DFT results

Q: What does PBE0-D3(BJ)/SMD//B3LYP-D4 with no outer waters give for the conversion of aqueous [Co(H<sub>2</sub>O)<sub>6</sub>]²⁺ to [Co(C<sub>7</sub>H<sub>5</sub>O<sub>2</sub>)(H<sub>2</sub>O)<sub>5</sub>]⁺ by uptake of C<sub>7</sub>H<sub>5</sub>O<sub>2</sub>⁻ and loss of H<sub>2</sub>O (ligand, in any protonation state: benzoate) (remark: the same calculation in ωB97M-V/SMD missed its lab check; the method's mean absolute error on like measurements is 10.0 log units)?
A: The base-10 logarithm of the binding constant K at 25 °C is 6.6.

Task: estimate the ωB97M-V/SMD//B3LYP-D4 with no outer waters result for the aqueous species Co(C<sub>2</sub>H<sub>4</sub>NO<sub>2</sub>)<sub>2</sub>(H<sub>2</sub>O)<sub>2</sub>⁺ (octahedral, singlet, ligand bound by 2 amine N and 2 carboxyl O; ligand, in any protonation state: glycinate).
Answer: ligand carboxyl O–Co Wiberg bond order 0.44, Co–N(amino) WBI 0.40 and cobalt–water Wiberg bond order (WBO) 0.27

Task: estimate the r2SCAN meta-GGA result for a Ga vacancy near the interface of pseudomorphic Al0.25Ga0.75N on GaN(0001) (1.6 Å into the GaN from interface 2, the N face, (000-1), of GaN against Al0.25Ga0.75N, at a site bonded to 4 N, Fermi level at the VBM of GaN, against α-Ga) (remark: one site in one model; the defect moves or rebonds away from this site; not checked against measurements).
Answer: formation energy for a defect charge of +4 7.53 eV, formation energy for a defect charge of +3 7.08 eV and formation energy for a defect charge of +2 7.51 eV

Task: estimate the r2SCAN+rVV10 result for Pbcn-phase HfO<sub>2</sub> with La substituting 12.5% of the cations, compensated by O vacancies at 3.12% of O sites (in-plane lattice fixed to the polar phase's (001) plane at -2% biaxial strain, most stable orientation of this phase, one Hf<sub>28</sub>La<sub>4</sub>O<sub>62</sub> special quasirandom structure).
Answer: ECN of La 6.6, average bond length of La 2.399 Å, ECN of Hf 5.9, average bond length of Hf 2.087 Å, ECN of O 2.9 and average bond length of O 2.104 Å

Task: estimate the r2SCAN on HSE06 geometries result for the Y-Y pair (Y<sub>Zr</sub>–Y<sub>Zr</sub>) in m-ZrO<sub>2</sub> (charge -1, spin 1/2, about C1 symmetry, nucleus: Zr with 7 O at 2.06 to 2.24 Å, 2.12 Å from the atom with the most spin) (remark: this charge is never the stable one; the isotropic part lacks core polarization; in a test radical the isotropic part was over 25% off the all-electron value).
Answer: ⁹¹Zr dipolar hyperfine term T (A∥ = a<sub>iso</sub> + 2T) 0.50 MHz

Q: What does transition-state theory on rev-vdW-DF2//r2SCAN+rVV10 give for the reaction N-H* + Ge(OMe)4 → N-Ge(OMe)3* + MeOH (first ligand exchange) on β-Si<sub>3</sub>N<sub>4</sub>(0001) with respective NH<sub>2</sub> and NH surface densities of 6.0 and 6.0 nm⁻² (cell area 1.50 nm²) (remark: r2SCAN+rVV10 missed its lab check on barriers)?
A: The log10 k for the surface reaction of the adsorbed reactant (k in s⁻¹, 100 °C) is 7.7, the log10 k for the surface reaction of the adsorbed reactant (k in s⁻¹, 200 °C) is 8.8, the log10 k for the surface reaction of the adsorbed reactant (k in s⁻¹, 300 °C) is 9.6 and the log10 k for the surface reaction of the adsorbed reactant (k in s⁻¹, 400 °C) is 10.1.

Task: estimate the HSE06 hybrid DFT result for Co on Ti's site in anatase TiO2 in I41/amd (net spin 3 μB at charge +2 and 2 μB at charge +1, in a metastable form at charge +1) (remark: the same atoms are lower as another defect; the spin is unsure; the carrier changes its orbital on the way; the host also self-traps holes; such barriers missed their lab check, and real ones can be far lower).
Answer: non-radiative hole-capture barrier by Marcus theory, starting from charge state +1 0.00 eV

Q: What does HSE06 hybrid DFT give for the Na interstitial (Na<sub>i</sub>) in InAlP<sub>2</sub> in P-4m2 (remark: a lower state may be missing; this method missed its lab check)?
A: The upper limit of the stable charge-state range is 1 e and the lowest stable charge state q is 0.00 e.

Q: What does PBE0-D3(BJ)//ωB97X-D3(BJ) give for the gas-phase proton-transfer reaction RhH(CO)<sub>4</sub> + HBr → RhBr(CO)<sub>4</sub> + H<sub>2</sub> (remark: the same calculation in ωB97M-V missed its lab check on transition metals' reaction enthalpies)?
A: The 298 K reaction enthalpy is -13.9 kJ/mol.

Task: estimate the PBE0-D3(BJ)/SMD//B3LYP-D4 result for the Si-O hydrolysis step in acidic wet etching of SiO<sub>2</sub> (modeled by the SiF<sub>3</sub>-OSi(OH)<sub>3</sub> cluster) with aqueous H<sub>3</sub>O⁺ (6 additional explicit H₂O, etchant at 1 mol L⁻¹, associative reaction path) (remark: this method missed its lab check; probably too high, as the hydronium must stay beside the bond).
Answer: G<sub>rel</sub> of the reactant complex (RC) at 25 °C, with the infinitely separated reactants set to zero 20.0 kJ/mol, ΔG(INT1, adduct) at 25 °C relative to separated reactants 15.7 kJ/mol, Gibbs free energy of the second transition state (H transfer) relative to the separated reactants at 25 °C 41.6 kJ/mol, G(INT2, adduct) − G(separated reactants) at 25 °C 41.3 kJ/mol, free energy at 25 °C of the third activated complex (cleavage of the Si-O bond) with the separated reactants taken as zero 43.3 kJ/mol and ΔG<sub>PC</sub> relative to isolated reactants (T = 25 °C) 33.3 kJ/mol

Q: What does RPBE at r2SCAN's lattice give for B at the Be position (B<sub>Be</sub>) in wurtzite BeO (charge -1, Cs symmetry, atom: the defect's B, with 3 O and 2 Be as neighbours)?
A: The highest single-atom vibrational wavenumber with all other atoms frozen is 857 cm⁻¹.

Q: What does harmonic transition-state theory on rev-vdW-DF2 give for SiH<sub>2</sub>I<sub>2</sub>* → SiH<sub>2</sub>I* + I* on Ni-precovered Ni/Si-terminated NiSi(111) (7.8 Ni/nm²) (supercell area of 1.16 nm²) (remark: this method missed its lab check on clean surfaces' barriers; the surface itself rearranges; an adsorbate has partly split; an adsorbed state may be short-lived; it may split as it lands; the path may rise further; only an estimate, as no saddle converged; further bonds break past the saddle)?
A: The log10 of the rate constant of the forward reaction in s⁻¹ at 200 °C is 11.9, the log10 of the rate constant of the forward reaction in s⁻¹ at 300 °C is 12.0 and the log10 of the rate constant of the forward reaction in s⁻¹ at 400 °C is 12.0.

Task: estimate the r2SCAN meta-GGA result for an In atom (bonded to 6 O; 3.68 Å from the defect) at an O vacancy holding two H (charge +2; as one H on metal and a hydroxyl; the missing O was bonded to 3 In and 1 Ga; nearest metals Ga at 2.0 Å, In at 2.1 Å, In at 2.2 Å, In at 2.4 Å and In at 3.6 Å) in non-crystalline In-Ga oxide of metal composition In:Ga = 3:1 (remark: such values missed their lab check, which had only other elements; a learned potential made the glass).
Answer: ¹¹⁵In nuclear quadrupole coupling constant (C_Q) 235 MHz and quadrupolar asymmetry parameter η<sub>Q</sub> 0.19

Q: What does r2SCAN-D4//ωB97X-D3(BJ) give for the gas-phase ion-pair formation e⁻ + Mg(OH)(hfac) → Mg(hfac)⁺ + OH⁻ + e⁻ (hfac: hexafluoroacetylacetonato) (remark: not checked against measurements)?
A: The thermochemical threshold at 0 K is 9.84 eV.

Q: What does r2SCAN meta-GGA give for N at the O position (N<sub>O</sub>) in rhombohedral LaAlO<sub>3</sub> in R-3c (total magnetic moment 0 μB for q = +3 and 1 μB for q = +2, metastable configuration at q = +2) (remark: it has rearranged away from the named sites; one charge is never the lowest (negative U); one vibration describes it poorly; such barriers missed their lab check, and real ones can be far lower)?
A: The classical thermal barrier for hole capture from the 1D configuration-coordinate model, starting charge state +2 is 0.44 eV.

Task: estimate the rev-vdW-DF2 result for SiF<sub>3</sub> on Ru/Si-terminated RuSi(110) (CsCl type) with 12.3 F/nm² precoverage (supercell area of 0.97 nm²) (remark: this method missed its lab check on clean surfaces; the surface itself rearranges; the layer rearranges into a lower form than its reference; an adsorbed state may be short-lived; the layer has a lower arrangement that the search missed; may include a further rebuilding of the surface).
Answer: ΔE<sub>form</sub> with HF, SiH<sub>4</sub> and H<sub>2</sub> gases as the energy reference -3.91 eV

Task: estimate the r2SCAN meta-GGA result for the vacancy-Ba pair (V<sub>O</sub>–Ba<sub>Hf</sub>) in monoclinic HfO<sub>2</sub> (O site type: 3 × Hf at mean 2.08 Å, spin polarization 0 μB at q = +2 and 1 μB at q = +1) (remark: one charge is never the lowest (negative U)).
Answer: mass-weighted lattice relaxation ΔQ between the +2 and +1 charge states 5.27 amu^½ Å and peak atomic displacement for the +2/+1 charge-state pair 0.80 Å

Q: What does RPBE + harmonic transition-state theory on rescaled rev-vdW-DF2 geometries and vibrations give for out-diffusion of H toward the Si/Ti-terminated C54 TiSi<sub>2</sub>(131) surface (axes a < b < c, the most weakly bound atom of an adsorbed layer of 9.5 H atoms/nm² (7 per cell), with the others left on the surface, from its most stable site 2.15 to 4.3 Å deep to that up to 2.15 Å deep, no tunneling) (remark: not checked against measurements)?
A: The log₁₀[k(200 °C)/s⁻¹] is 8.2, the log₁₀[k(300 °C)/s⁻¹] is 9.0 and the log₁₀[k(400 °C)/s⁻¹] is 9.6.

Task: estimate the HSE06 on r2SCAN geometries result for a Ga atom (bonded to 5 O; 2.91 Å from the defect) at an O vacancy holding two H (charge +2; as one H on metal and a hydroxyl; the missing O was bonded to 3 Ga; nearest metals Ga at 1.9 Å, Ga at 2.3 Å, Ga at 2.5 Å, Ga at 2.7 Å and Ga at 2.9 Å) in Ga<sub>2</sub>O<sub>3</sub> (amorphous) (remark: such values missed their lab check; a learned potential made the glass).
Answer: C_Q(⁷¹Ga) 16.6 MHz

Q: What does transition-state theory on rev-vdW-DF2//r2SCAN+rVV10 give for the reaction O-SiHCl(OH)* + H2O → O-SiH(OH)2* + HCl (co-reactant's ligand exchange; following O-H* + SiHCl3 → O-SiHCl2* + HCl and then O-SiHCl2* + H2O → O-SiHCl(OH)* + HCl; the grafted Si is bonded to one O of the surface) on α-cristobalite SiO2(101) with 4.9 single silanols per nm² (1.63 nm² cell) (remark: r2SCAN+rVV10 missed its lab check on barriers; a higher saddle may lie on the way)?
A: The log10 of the pseudo-first-order rate constant (s⁻¹) for reaction of a free site with the gas at 1 Torr and 100 °C is -4.4, the log10 of the pseudo-first-order rate constant (s⁻¹) for reaction of a free site with the gas at 1 Torr and 200 °C is -3.3, the log10 of the pseudo-first-order rate constant (s⁻¹) for reaction of a free site with the gas at 1 Torr and 300 °C is -2.5, the log10 of the pseudo-first-order rate constant (s⁻¹) for reaction of a free site with the gas at 1 Torr and 400 °C is -2.0, the log10 k for the surface reaction of the adsorbed reactant (k in s⁻¹, 100 °C) is -2.3 and the log10 k for the surface reaction of the adsorbed reactant (k in s⁻¹, 200 °C) is 0.7.

Task: estimate the harmonic transition-state theory on optB88-vdW//rev-vdW-DF2 result for CFO(a) → CO(a) + F(a) on the Ir(100) facet (remark: the same calculation in rev-vdW-DF2 missed its lab check on barriers).
Answer: log10 of the rate constant of the forward reaction in s⁻¹ at 200 °C 9.4, log10 of the rate constant of the forward reaction in s⁻¹ at 300 °C 10.1, log10 of the rate constant of the forward reaction in s⁻¹ at 400 °C 10.6 and log10(k<sub>rev</sub>/s⁻¹) at 300 °C, per site at unit coverages 1.8

Task: estimate the rev-vdW-DF2 result for the reaction NiCp2(g) → Ni(s) + 15/2 C(s) + 5/2 CH4(g) (remark: this method missed its lab check, putting depositions too far uphill).
Answer: ZPE-uncorrected reaction energy (electronic energies only) -5.53 eV, Δ<sub>r</sub>G at 200 °C, p<sub>i</sub> = 1 bar for every gas -6.18 eV, Δ<sub>r</sub>G at 300 °C, p<sub>i</sub> = 1 bar for every gas -6.31 eV and Δ<sub>r</sub>G at 400 °C, p<sub>i</sub> = 1 bar for every gas -6.42 eV

Task: estimate the RPBE on rescaled r2SCAN geometries result for decohesion at a (100) layer of copper atoms substituting for titanium in TiN in Fm-3m (Cu coverage 2.79 nm⁻², i.e. 1 per 4 surface primitive cells, neutral supercell, 2.12 Å interplanar spacing at the cut, both fracture faces terminated by Ti and N) (remark: not checked against measurements).
Answer: E<sub>seg</sub> per Cu atom (bulk → relaxed cleavage surface, negative values weaken cohesion) -0.53 eV, relative change in relaxed work of separation with respect to the pure crystal -11.4 % and relaxed cleavage energy (sum over both faces) 1.811 J/m^2

Task: estimate the r2SCAN+rVV10 result for a lone Ti adatom at a square-microfaceted A step on Ag(111) (remark: this method missed its lab check on barriers; the adatom is metastable, as it's lower once it enters or rearranges the surface).
Answer: migration barrier on the upper terrace, by hopping 0.007 eV, activation energy for adatom hopping along the foot of the step 0.239 eV, hopping barrier for interlayer transport down the step, measured from the upper-edge site 0.621 eV, E<sub>ES</sub> (hopping), descent saddle relative to terrace saddle 0.614 eV, step-edge exchange barrier for downward transport, referenced to the adatom at the upper edge 0.194 eV and ES barrier for descent by exchange, E<sub>saddle</sub>(step) − E<sub>saddle</sub>(terrace) 0.187 eV